First-principles data

Crystal	Symmetry	Case	Functional	Theoretical band gap E_g [eV]
AgZn4	C2/m	-	HSE12s	0.0
Al3As3GaSb(11-20) surface	P3m1	8.2 Å thick layer	MS-PBEl	1.5
BrSbTe	P3m1	-	DSH	1.4
F2Fe	-	(001)-oriented film, approximately 10 Å thick, with H on the outermost F sites	PBEsol	0.0